Computed values

Compound; Case; Functional; Remark; Ground-state intrinsic atomic orbital charge q_IAO of C [e]
SiO2 on 4H-SiC(1-100); "C atom (bonded to 3 Si at 1.84 to 1.85 Å; 0.0 Å from the defect's centre; 0.4 Å into the 4H-SiC from the interface) at a C dangling bond (backed by three Si) (charge 0; spin moment 1 μB; 0.4 Å into the 4H-SiC from the interface) in a stack"; HSE06 hybrid DFT; one small model of the interface; -0.83